Simulation summary

Compound; System; Theory; Remark; Result
amorphous Al2O3; reaction Al-O + H2O → Al-OH + H-O of one molecule with one Al-O bond, at one 1.72 Å bond picked for a low transition state, with the attacked Al bonded to 4 O, and the leaving O to 3 Al at angles of 127° and 148° to the bond, in the product; r2SCAN+rVV10; "a learned potential made the glass; other bonds change too; the attacked bond doesn't fully break"; "Bader atomic charge Q of the attacked aluminum centre 2.50 e; net atomic charge of the leaving O from Bader analysis -1.49 e; q_Bader(O of the molecule) -1.50 e; Bader charge on the transferred H atom 0.63 e"
a-Zr2Al2O7; reaction Al-O + NH3 → Al-NH2 + H-O of one molecule with one Al-O bond, at one 1.85 Å bond picked for a low transition state, with the attacked Al bonded to 5 O, and the leaving O to 1 Al and 3 Zr at angles of 91°, 101° and 110° to the bond, at the transition state; r2SCAN+rVV10; "a learned potential made the glass; other bonds change too; the attacked bond doesn't fully break"; "Bader atomic charge Q of the attacked aluminum centre 2.51 e; net atomic charge of the leaving O from Bader analysis -1.42 e; q_Bader(N of the molecule) -1.48 e; Bader charge on the transferred H atom 0.56 e"
amorphous HfAl2O5; reaction Al-O + H2O → Al-OH + H-O of one molecule with one Al-O bond, at one 1.75 Å bond picked as typical, with the attacked Al bonded to 4 O, and the leaving O to 1 Al and 2 Hf at angles of 96° and 126° to the bond, before the molecule comes; r2SCAN+rVV10; a learned potential made the glass; "Bader atomic charge Q of the attacked aluminum centre 2.48 e; net atomic charge of the leaving O from Bader analysis -1.43 e"